Compound & System & Theory & Remark & Conduction band edge E_c at 0.56 of the Γ–K distance from the zone center, relative to the vacuum level on the upper side [eV] & Layer 1 character of the conduction-band minimum (bottom layer = 1) [%] & Layer 2 character of the conduction-band minimum (bottom layer = 1) [%] & Layer 3 character of the conduction-band minimum (bottom layer = 1) [%] & Layer 4 character of the conduction-band minimum (bottom layer = 1) [%] & Layer 5 character of the conduction-band minimum (bottom layer = 1) [%] \\
\hline
5L MoSe₂ stack with AbA BcB CaC BcB AbA stacking & sites lettered from the bottom, anions in capitals & rev-vdW-DF2 with spin-orbit coupling & not checked against measurements & -4.250 & 14 & 24 & 23 & 24 & 14 \\